{"compound": "YZrN2", "space_group": "R-3m", "system": "spin-orbit: if heavy", "method": "DFT-r2SCAN", "logarithmic mean energy of the phonons that couple in r2SCAN, with any correction for spin-orbit coupling [meV]": 37.5, "London penetration depth without defects in r2SCAN, with any correction for spin-orbit coupling [nm]": 39, "coherence length without defects in r2SCAN, with any correction for spin-orbit coupling [nm]": 461, "spread of the superconducting gap over the Fermi surface in r2SCAN, with any correction for spin-orbit coupling [%]": 41, "product of λ and the phonons' mean square energy in r2SCAN, with any correction for spin-orbit coupling [meV²]": 909}
{"compound": "MoB2", "space_group": "R-3m", "system": "spin-orbit: if heavy", "method": "DFT-r2SCAN", "logarithmic mean energy of the phonons that couple in r2SCAN, with any correction for spin-orbit coupling [meV]": 25.4, "London penetration depth without defects in r2SCAN, with any correction for spin-orbit coupling [nm]": 45, "coherence length without defects in r2SCAN, with any correction for spin-orbit coupling [nm]": 82, "spread of the superconducting gap over the Fermi surface in r2SCAN, with any correction for spin-orbit coupling [%]": 74, "product of λ and the phonons' mean square energy in r2SCAN, with any correction for spin-orbit coupling [meV²]": 980}
{"compound": "Zr3Zn", "space_group": "Pm-3n, no. 223", "system": "spin-orbit: if heavy", "method": "DFT-r2SCAN", "logarithmic mean energy of the phonons that couple in r2SCAN, with any correction for spin-orbit coupling [meV]": 14.5, "London penetration depth without defects in r2SCAN, with any correction for spin-orbit coupling [nm]": 68, "coherence length without defects in r2SCAN, with any correction for spin-orbit coupling [nm]": 67, "spread of the superconducting gap over the Fermi surface in r2SCAN, with any correction for spin-orbit coupling [%]": 55, "product of λ and the phonons' mean square energy in r2SCAN, with any correction for spin-orbit coupling [meV²]": 169}
{"compound": "Al2B", "space_group": "P-3m1, no. 164", "system": "spin-orbit: if heavy", "method": "DFT-r2SCAN", "logarithmic mean energy of the phonons that couple in r2SCAN, with any correction for spin-orbit coupling [meV]": 28.6, "London penetration depth without defects in r2SCAN, with any correction for spin-orbit coupling [nm]": 25, "coherence length without defects in r2SCAN, with any correction for spin-orbit coupling [nm]": 851, "spread of the superconducting gap over the Fermi surface in r2SCAN, with any correction for spin-orbit coupling [%]": 56, "product of λ and the phonons' mean square energy in r2SCAN, with any correction for spin-orbit coupling [meV²]": 675}
{"compound": "TiNbV3Mo", "space_group": "R3m, no. 160", "system": "spin-orbit: if heavy", "method": "DFT-r2SCAN", "logarithmic mean energy of the phonons that couple in r2SCAN, with any correction for spin-orbit coupling [meV]": 19.9, "London penetration depth without defects in r2SCAN, with any correction for spin-orbit coupling [nm]": 74, "coherence length without defects in r2SCAN, with any correction for spin-orbit coupling [nm]": 29, "spread of the superconducting gap over the Fermi surface in r2SCAN, with any correction for spin-orbit coupling [%]": 54, "product of λ and the phonons' mean square energy in r2SCAN, with any correction for spin-orbit coupling [meV²]": 378, "thermodynamic critical field at 0 K [mT]": 118}
{"compound": "NaCl-type scandium monosulphide", "system": "spin-orbit: if heavy", "method": "DFT-r2SCAN", "logarithmic mean energy of the phonons that couple in r2SCAN, with any correction for spin-orbit coupling [meV]": 16.2, "London penetration depth without defects [nm]": 40, "coherence length without defects in r2SCAN, with any correction for spin-orbit coupling [nm]": 66, "spread of the superconducting gap over the Fermi surface in r2SCAN, with any correction for spin-orbit coupling [%]": 54, "product of λ and the phonons' mean square energy in r2SCAN, with any correction for spin-orbit coupling [meV²]": 324}
{"compound": "Mo4Ge3Si", "space_group": "R3", "system": "spin-orbit: if heavy", "method": "DFT-r2SCAN", "logarithmic mean energy of the phonons that couple in r2SCAN, with any correction for spin-orbit coupling [meV]": 13.8, "London penetration depth without defects [nm]": 76, "coherence length without defects in r2SCAN, with any correction for spin-orbit coupling [nm]": 22, "spread of the superconducting gap over the Fermi surface in r2SCAN, with any correction for spin-orbit coupling [%]": 16, "product of λ and the phonons' mean square energy in r2SCAN, with any correction for spin-orbit coupling [meV²]": 306}
{"compound": "ScNb4C4H", "space_group": "I4/m, no. 87", "system": "spin-orbit: if heavy", "method": "DFT-r2SCAN", "logarithmic mean energy of the phonons that couple in r2SCAN, with any correction for spin-orbit coupling [meV]": 31.4, "London penetration depth without defects in r2SCAN, with any correction for spin-orbit coupling [nm]": 60, "coherence length without defects in r2SCAN, with any correction for spin-orbit coupling [nm]": 26, "spread of the superconducting gap over the Fermi surface in r2SCAN, with any correction for spin-orbit coupling [%]": 38, "product of λ and the phonons' mean square energy in r2SCAN, with any correction for spin-orbit coupling [meV²]": 1624}